Simulation summary

r2SCAN+D3(BJ)-ATM predicts that the monoclinic Ca2Ge3O8 (110) surface (C2/m, #12) (15.4 Å slab) has an ionization potential (IP) of 7.02 eV. r²SCAN predicts that the (11-20) surface of Ca2NH (R-3m) (14.1 Å film) has an ionization potential (IP) of 2.96 eV. AM05 predicts that the (001) surface of GeSiO4 (P21/c) (9.4 Å film) has an ionization potential (IP) of 6.88 eV. HISS gives a two-dimensional (2D) nanosheet of monoclinic Sn3Ge2S5Se5 (Cm, #8) (number of layers: 2) (remark: doubtful) an ionization potential (IP) of 6.42 eV. HSE06 gives the tetragonal Sr4CaTe5 (110) surface (I4/mmm, #139) (6.6 Å slab) an ionization potential (IP) of 5.17 eV. r2SCAN+D3(BJ) gives a two-dimensional (2D) nanosheet of rhombohedral CdCl2 (R-3m, #166) (number of layers: 3) an ionization potential (IP) of 8.34 eV. r²SCAN gives the rocksalt SrPo (001) surface (16.9 Å slab) an ionization potential (IP) of 4.56 eV. HSEsol gives the orthorhombic NaCaClBr2 (100) surface (Cmcm, #63) (6.2 Å slab) an ionization potential (IP) of 6.42 eV. HSE06+D3 gives a sheet of SbSe2 (C2/m) (1 layer) an ionization potential (IP) of 5.47 eV. HSE06 predicts that a two-dimensional (2D) nanosheet of rhombohedral MnPt3O8 (R-3m, #166) (number of layers: 2) (remark: not the ground state) has an ionization potential (IP) of 8.44 eV. In experiments on Bi2Te3 (R-3m), the ionisation energy is 5.3 eV (photoemission threshold). HSE06+D3 predicts that a two-dimensional (2D) nanosheet of rhombohedral Bi2Te3 (R3m, #160) (1 ML) has an ionization potential (IP) of 5.67 eV. LDA gives the tetragonal K2CdSnS4 (100) surface (I-4, #82) (7.2 Å slab) an ionization potential (IP) of 5.50 eV.